Computed values

[DD-PBE0 on HSE06 geometries] 4H-SiC (space group P6₃mc), Pt dopant on a Si site (Pt_Si), 4H polytype, charge -2, spin 1, on the hexagonal site of Si, about C3v symmetry, nucleus: Si with 4 C at 1.80 to 1.90 Å, 3.1 Å from the atom with the most spin, mean of 3 alike (remark: the ground state is unsure): net spin on the atom (in its Voronoi cell) = 0.013 electrons
[HSE06] m-HfO₂, Si dopant on a Hf site complexed with a Sr dopant on a Hf site (Si_Hf–Sr_Hf), charge -1, spin 1/2, about C1 symmetry, nucleus: Sr with 7 O at 2.27 to 2.61 Å, part of the defect, 4.41 Å from the atom with the most spin (remark: this charge is never the stable one): net spin on the atom (in its Voronoi cell) = 0.005 electrons, net s spin on the atom (in its PAW sphere) = 0.002 electrons, net p spin on the atom (in its PAW sphere) = 0.002 electrons, net d spin on the atom (in its PAW sphere) = 0.002 electrons